Relaxed structures from a DFT study of an O vacancy holding one H in amorphous In-Ga oxide (In:Ga = 2:1)

They can include metastable forms and reference structures, such as a clean host or a free molecule. Learned potentials proposed many of the starting structures, and made any amorphous part.

A periodic cell (Ga24HIn48O107, charge +1), relaxed in r2SCAN:
180
Lattice="13.2072 0 0 0 13.2072 0 0 0 13.2072" pbc="T T T"
Ga 12.526 7.601 0.226
O 4.502 11.849 0.183
In 5.474 5.673 0.333
O 9.776 11.43 0.308
Ga 1.571 0.29 0.37
O 12.976 3.797 0.363
In 1.832 4.993 0.434
O 4.769 7.666 0.404
O 0.732 8.798 0.442
O 3.92 4.156 0.611
In 2.661 7.754 0.709
Ga 11.376 4.657 0.778
O 10.014 1.207 0.94
In 11.311 12.811 0.851
O 6.66 9.74 1.003
In 7.875 11.426 1.16
O 1.759 11.789 1.175
In 7.138 2.803 1.331
O 12.136 6.277 1.454
Ga 3.508 11.223 1.54
O 6.891 4.827 1.574
O 5.33 1.713 1.691
In 0.113 10.506 1.692
O 8.881 7.379 1.762
O 1.843 1.319 1.917
O 3.46 9.453 2.079
In 3.546 2.955 2.289
In 5.489 8.788 2.317
In 13.168 2.756 2.433
O 11.14 3.819 2.429
O 1.613 4.043 2.372
O 11.931 11.715 2.523
O 2.205 7.012 2.636
O 7.216 12.7 2.691
O 11.981 1.146 2.829
Ga 9.386 8.813 2.825
O 8.866 10.502 2.841
In 10.003 1.892 2.967
In 7.81 6.092 3.005
O 5.846 6.923 3.035
O 8.079 2.621 3.135
Ga 11.649 6.731 3.144
O 3.906 12.186 3.127
O 11.203 8.515 3.15
Ga 2.433 0.188 3.312
O 0.724 9.627 3.381
In 5.674 0.599 3.481
O 3.634 1.494 3.898
O 3.853 4.315 3.905
In 1.862 5.445 3.972
In 2.403 8.578 3.963
O 10.155 5.952 4.079
O 6.022 9.807 4.094
O 12.911 6.13 4.329
In 8.239 11.839 4.318
In 12.056 12.825 4.308
O 9.757 0.101 4.376
O 8.478 8.058 4.381
O 1.087 12.882 4.417
O 13.05 3.22 4.574
In 5.038 5.982 4.683
In 12.438 9.399 4.731
In 11.327 4.327 4.869
O 7.177 5.257 4.857
O 5.981 2.109 4.99
In 4.744 11.162 5.073
O 9.911 2.848 5.157
In 7.789 3.2 5.216
O 3.209 6.9 5.159
O 3.093 9.935 5.348
O 11.422 11.039 5.303
O 6.347 12.663 5.252
Ga 9.819 7.259 5.406
Ga 7.095 9 5.378
In 4.045 2.881 5.564
O 0.884 8.492 5.841
O 8.27 10.382 5.944
O 1.501 4.979 6.018
O 11.315 8.103 5.999
O 12.012 0.56 6.214
Ga 0.764 3.306 6.155
O 6.268 7.56 6.227
In 1.826 0.156 6.27
In 9.92 0.9 6.345
O 2.181 2.189 6.263
O 3.711 12.599 6.29
O 4.63 4.791 6.43
In 13.027 6.758 6.465
Ga 6.223 0.868 6.569
O 7.957 1.558 6.824
Ga 7.265 5.978 6.771
Ga 2.263 9.221 6.829
O 11.589 5.266 6.856
O 8.977 6.626 6.875
O 5.556 10.314 6.923
In 10.501 10.557 7.052
O 7.523 4.122 7.209
In 2.968 6.063 7.204
O 4.944 2.065 7.41
O 9.369 12.268 7.601
O 12.953 3.048 7.668
In 7.4 11.249 7.795
O 3.437 8.121 7.859
O 1.151 6.725 8.032
In 4.096 11.536 8.032
O 12.416 10.375 8.085
O 6.054 12.863 8.07
O 1.043 13.19 8.138
In 12.444 1.138 8.203
O 1.988 10.507 8.163
O 10.317 1.732 8.337
In 5.437 4.095 8.264
In 5.539 8.492 8.307
Ga 11.888 4.332 8.449
O 10.08 9.065 8.432
O 6.421 6.137 8.465
In 8.541 2.891 8.635
In 9.992 6.826 8.627
O 7.357 9.366 8.713
Ga 0.419 11.551 8.811
O 3.767 5.197 8.956
O 11.893 7.316 9.147
O 10.175 4.597 9.208
In 5.101 1.099 9.382
Ga 11.869 9.175 9.41
O 11.846 12.725 9.372
O 6.493 2.744 9.509
O 4.391 10.082 9.479
O 3.501 12.75 9.634
In 9.777 13.156 9.641
In 2.615 9.009 9.803
O 12.864 4.675 9.972
In 0.474 6.615 9.96
In 8.829 9.473 10.149
O 8.342 11.686 10.062
O 3.637 2.382 10.198
O 0.434 9.009 10.26
In 2.154 0.897 10.402
O 0.171 1.567 10.387
Ga 4.016 6.271 10.416
O 8.962 7.159 10.402
O 5.359 7.611 10.424
In 7.063 6.218 10.456
O 8.612 1.59 10.557
O 8.077 4.38 10.749
O 2.432 7.11 10.747
O 10.868 10.037 10.742
O 0.76 12.019 10.664
O 5.653 13.127 11.022
Ga 9.906 4.454 11.125
Ga 12.496 0.011 11.158
Ga 7.207 2.748 11.298
In 4.247 11.36 11.257
O 6.176 10.523 11.429
Ga 7.163 12.085 11.396
In 13.142 3.309 11.527
O 4.886 5.055 11.512
O 10.696 0.172 11.645
O 10.931 3.036 11.699
Ga 3.897 3.403 11.78
O 2.768 9.951 11.772
O 2.017 3.744 11.949
In 0.738 10.274 11.905
O 0.062 6.544 12.086
H 1.014 6.739 12.221
O 8.577 9.232 12.21
Ga 9.748 1.666 12.344
O 5.599 2.54 12.276
O 2.895 0.707 12.403
In 6.309 8.749 12.389
O 7.117 6.746 12.523
Ga 10.577 10.131 12.557
O 10.277 5.451 12.681
In 9.17 7.281 12.837
O 8.264 2.736 12.858
O 13.059 0.453 12.967
In 5.226 0.574 13.039
O 12.336 10.935 13.018
O 7.296 12.93 13.015
O 10.956 8.411 13.178

A periodic cell (Ga24HIn48O107, charge +1), relaxed in HSE06:
180
Lattice="13.2072 0 0 0 13.2072 0 0 0 13.2072" pbc="T T T"
Ga 12.532 7.609 0.223
O 4.479 11.873 0.181
O 12.99 3.82 0.341
In 5.45 5.679 0.3
O 9.77 11.402 0.319
Ga 1.561 0.292 0.383
In 1.841 4.978 0.425
O 4.762 7.663 0.412
O 0.743 8.795 0.446
O 3.924 4.138 0.612
In 2.651 7.716 0.741
Ga 11.39 4.671 0.763
In 11.303 12.779 0.822
O 10.051 1.195 0.953
O 6.654 9.729 1.027
In 7.872 11.41 1.175
O 1.764 11.806 1.215
In 7.126 2.828 1.332
O 12.141 6.287 1.452
Ga 3.511 11.232 1.548
O 6.856 4.845 1.552
O 5.345 1.713 1.684
In 0.134 10.511 1.696
O 8.859 7.366 1.777
O 1.835 1.326 1.92
O 3.463 9.464 2.081
In 3.539 2.953 2.286
In 5.468 8.794 2.331
O 11.153 3.818 2.399
O 1.61 4.043 2.373
In 13.152 2.785 2.457
O 11.968 11.748 2.505
O 2.282 7.015 2.677
O 7.189 12.672 2.696
Ga 9.384 8.792 2.843
O 11.982 1.186 2.896
O 8.851 10.478 2.851
In 10.007 1.891 2.962
In 7.761 6.098 2.991
O 8.096 2.648 3.109
O 5.835 6.949 3.077
O 3.904 12.195 3.133
Ga 11.683 6.719 3.155
O 11.19 8.491 3.175
Ga 2.424 0.191 3.305
O 0.696 9.582 3.37
In 5.656 0.587 3.47
O 3.633 1.498 3.88
O 3.851 4.31 3.898
In 1.875 5.441 3.972
In 2.389 8.58 3.983
O 10.213 5.934 4.102
O 6.005 9.784 4.117
O 12.98 6.173 4.316
In 8.222 11.832 4.31
In 12.052 12.822 4.304
O 9.731 0.086 4.369
O 8.498 8.04 4.402
O 1.091 12.892 4.427
O 13.043 3.264 4.594
In 5.024 5.967 4.685
In 12.434 9.381 4.741
O 7.175 5.262 4.842
In 11.305 4.301 4.909
O 5.976 2.102 4.968
O 9.888 2.836 5.141
In 4.747 11.153 5.092
In 7.776 3.195 5.19
O 3.222 6.901 5.188
O 6.321 12.664 5.242
O 3.099 9.93 5.344
O 11.443 11.027 5.315
Ga 9.847 7.238 5.411
Ga 7.111 8.985 5.373
In 4.048 2.879 5.552
O 0.894 8.509 5.852
O 8.238 10.399 5.934
O 1.531 4.969 6.013
O 11.346 8.069 5.998
O 11.958 0.549 6.197
O 2.183 2.19 6.236
Ga 0.77 3.316 6.169
In 1.845 0.164 6.264
In 9.887 0.892 6.324
O 6.308 7.575 6.283
O 3.704 12.581 6.303
O 4.639 4.776 6.416
In 13.055 6.746 6.436
Ga 6.209 0.863 6.558
O 7.939 1.543 6.801
Ga 7.288 5.969 6.776
Ga 2.281 9.223 6.832
O 11.629 5.247 6.851
O 9.008 6.599 6.88
O 5.531 10.336 6.951
In 10.526 10.609 7.077
O 7.552 4.102 7.167
In 2.974 6.064 7.204
O 4.945 2.062 7.4
O 9.35 12.268 7.611
O 12.951 3.028 7.673
In 7.394 11.256 7.781
O 3.44 8.127 7.87
O 1.146 6.705 8.016
O 12.408 10.411 8.115
In 4.095 11.558 8.053
O 6.053 12.869 8.072
O 1.003 13.178 8.091
In 12.415 1.12 8.161
In 5.448 4.088 8.242
O 1.999 10.505 8.164
O 10.293 1.738 8.3
In 5.532 8.537 8.311
O 10.085 9.09 8.417
Ga 11.898 4.329 8.454
O 6.455 6.053 8.47
In 8.529 2.872 8.599
In 10.003 6.84 8.629
O 7.347 9.405 8.732
Ga 0.457 11.545 8.806
O 3.777 5.186 8.929
O 10.19 4.608 9.218
O 11.888 7.33 9.162
In 5.109 1.106 9.384
Ga 11.867 9.184 9.411
O 11.806 12.779 9.38
O 6.501 2.751 9.495
O 4.379 10.103 9.49
O 3.486 12.775 9.639
In 9.757 13.182 9.653
In 2.619 9.022 9.809
In 0.476 6.63 9.942
O 12.89 4.682 9.96
In 8.836 9.477 10.141
O 8.353 11.693 10.089
O 3.653 2.381 10.202
O 0.439 9.019 10.245
In 2.169 0.928 10.438
O 0.197 1.575 10.41
In 7.074 6.231 10.441
Ga 4.019 6.268 10.378
O 8.95 7.179 10.372
O 5.366 7.592 10.368
O 8.631 1.629 10.527
O 0.722 12.01 10.649
O 2.438 7.115 10.702
O 8.072 4.399 10.792
O 10.861 10.01 10.755
O 5.649 13.116 11.018
Ga 12.491 0.032 11.143
Ga 9.903 4.453 11.121
Ga 7.221 2.755 11.289
In 4.234 11.371 11.266
Ga 7.146 12.055 11.399
In 13.157 3.331 11.514
O 4.856 5.066 11.512
O 6.145 10.508 11.454
O 10.692 0.186 11.661
O 10.938 3.055 11.717
O 2.737 9.993 11.745
Ga 3.905 3.404 11.78
O 2.026 3.736 11.949
In 0.715 10.271 11.889
O 0.057 6.578 12.061
H 1.006 6.744 12.21
O 8.573 9.212 12.2
O 5.605 2.531 12.256
O 2.88 0.712 12.417
Ga 9.774 1.682 12.368
In 6.322 8.753 12.418
O 7.106 6.76 12.506
Ga 10.568 10.104 12.565
O 10.264 5.455 12.681
O 8.249 2.682 12.867
In 9.159 7.272 12.852
O 13.054 0.405 12.968
In 5.252 0.572 13.038
O 12.334 10.892 13.033
O 7.279 12.886 13.019
O 10.945 8.391 13.19
